First-principles data

PET-OMAD-S (machine-learned potential) run on face-centered cubic elemental sodium finished: energy relative to bcc = -1.37 meV atom⁻¹
PW91 run on hcp elemental rubidium (P6₃/mmc) (remark: doubtful: it includes the strain energy of another functional's geometry) finished: energy relative to bcc = 3.88 meV atom⁻¹